DFT results

r²SCAN predicts that V_{K} (q = 0) in KCl [Immm] (biaxially strained by -1% in the (110) plane, supercell of 32 atoms, chlorine-rich) has a formation energy of 1.39 eV.